{"compound": "delafossite CuScO2", "space_group": "R-3m, no. 166", "method": "MACE-MPA-0 (machine-learned potential)", "elastic stiffness c44 [GPa]": 18.90, "ν_VRH": 0.360, "longitudinal sound velocity vl (polycrystalline) [km s⁻¹]": 6.613, "transverse sound velocity vt of the polycrystalline aggregate [km s⁻¹]": 3.092, "Debye characteristic temperature from elastic data [K]": 439.6}
{"compound": "Zr4MoGe3 (zirconium molybdenum germanide)", "space_group": "I4/mcm, no. 140", "method": "DFT-LDA", "average DOS within approximately ±0.4 eV of the Fermi level [states/eV per atom]": 0.650}
{"compound": "Mg3RhAl3Si2 (magnesium rhodium aluminum silicide)", "space_group": "P31m, no. 157", "method": "BEEF-vdW", "average DOS within approximately ±0.4 eV of the Fermi level [states/eV per atom]": 0.329}
{"compound": "Sc4SbTe3S", "space_group": "Cm, no. 8", "method": "HSE06 hybrid DFT", "atomic volume [Å³ per atom]": 25.8}
{"compound": "ZrPd2Zn2 intermetallic", "space_group": "P4/mbm, no. 127", "method": "MACE-MPA-0 (machine-learned potential)", "elastic stiffness c44 [GPa]": 49.06, "ν_VRH": 0.349, "longitudinal sound velocity vl (polycrystalline) [km s⁻¹]": 4.563, "transverse sound velocity vt of the polycrystalline aggregate [km s⁻¹]": 2.196, "Debye characteristic temperature from elastic data [K]": 291.4}
{"compound": "Ca8Pd6CuAg intermetallic", "space_group": "Fmm2, no. 42", "method": "r2SCAN meta-GGA", "ρ_calc [g/cm^3]": 4.929, "⟨dNN⟩ [angstrom]": 2.858, "length of lattice vector a [angstrom]": 7.944, "lattice constant b [angstrom]": 8.826, "length of lattice vector c [angstrom]": 21.73, "mean nearest-neighbour (NN) distance of copper for a coordination number of 2 [angstrom]": 2.563}
{"compound": "Ti3Mo2Al", "space_group": "P4/mmm", "system": "(101) surface, 12.1 Å film", "method": "HSE06 hybrid DFT", "average DOS within approximately ±0.2 eV of the Fermi level [states/eV per atom]": 0.701}
{"compound": "Pd2Si (palladium silicide)", "space_group": "P31m, no. 157", "system": "Cu substituting for Pd (4-fold site), substituted fraction x = 1/18", "method": "r²SCAN+rVV10", "ΔE_sub [eV]": 0.89}